[PET-MAD-S 1.6+D3(BJ) (machine-learned potential)] C₂₃H₂₅NO₄ (space group P1̄): softest optical mode frequency at q = 0 (negative if unstable) = 39.31 cm⁻¹